DFT results

Within HSE06@PBE, T2-MgAl2C2 (10-11) (10.5-Å-thick slab) is found to have an electron affinity of 1.71 eV. PbMg5Te2Se4 (Cm, no. 8) was studied in GGA-PBEsol (remark: doubtful), where its hole mass (harmonic mean over directions) equals 1.588 m_e.